PET-OMat-S (machine-learned potential) run on CdZn4Se2Te3 (space group R3m), (11-20) surface, 8.4 Å film finished: E_surf = 0.16 J m⁻²
N12 run on Sn3HfS6Se2 (space group C2/m, No. 12), P dopant on a S site (next to 3 Sn), 1 of 12 replaced finished: computed energy separation between the highest filled and lowest empty states = 0.078 eV
rMS-RPBEl run on Zr2BiO2 (space group I4/mmm), (101) surface, 7.1 Å film finished: VBM depth below vacuum = 2.38 eV
r²SCAN run on SnSi2Ge3 (space group P21, No. 4), Nb dopant on a Sn site, 1 of 4 replaced finished: total spin magnetic moment of the cell = 1 μ_B, max. atomic spin moment m_s = 0.728 μ_B